{"formula": "Mo", "sg": "Im-3m", "case": "randomly placed Ga atoms on Mo sites, 3.0 per 100 lattice sites", "xc": "PBEsol", "d_min(Ga–Ga) [Å]": 2.75, "closest Ga···Mo contact [Å]": 2.70, "d_min(Mo–Mo) [Å]": 2.64}